Simulation summary

[CCSD(T) with measured sublimation enthalpies] reaction Rh(cod)Cp(g) + 1/9 (CH3)3CNH2(g) → Rh(s) + 5/6 cod(g) + 7/6 CpH(g) + 5/18 CH3CCH(g) + 1/9 HCN(g), cod: 1,5-cyclooctadiene: reaction enthalpy at 298 K = 1.24 eV
[ωB97M-V with measured sublimation enthalpies] the reaction Ru(dmpd)2(g) + 28 H2O(g) → Ru(s) + 14 CO2(g) + 39 H2(g), dmpd: 2,4-dimethylpentadienyl (remark: this method missed its lab check): reaction enthalpy at 298 K = 12.09 eV
[CCSD(T) with measured sublimation enthalpies] MoF6 (g) + 3 CH3OH (g) = Mo (s) + 3 HCHO (g) + 6 HF (g): reaction enthalpy at 298 K = 1.82 eV
[ωB97M-V with measured sublimation enthalpies] reaction Ir(acac)3(g) + 3/2 SiH(CH3)3(g) → Ir(s) + 3/2 SiH3OC(CH3)(CHC(CH3)(O))(g) + 3/2 Hacac(g) + 9/4 C2H4(g), Hacac: acetylacetone (enol), acac: acetylacetonate (remark: this method missed its lab check): reaction enthalpy at 298 K = 2.70 eV